| crystal | space group | method | remark | ΔE$_{f}$ [eV per atom] |
|---|---|---|---|---|
| SnWPt$_{2}$S$_{4}$Se$_{4}$ | C2/m, #12 | rVV10 | - | -0.4 |
| Ti$_{3}$AsN$_{2}$ | P6$_{3}$/mmc, #194 | HSE | doubtful: it includes the strain energy of another functional's geometry | -1.5 |
| YRh$_{4}$P$_{3}$ | P4/mmm, #123 | SOGGA | - | -1.1 |
| Sc$_{2}$TiSiC | P4/mmm, #123 | MACE-MPA-0 (machine-learned potential) | - | -0.7 |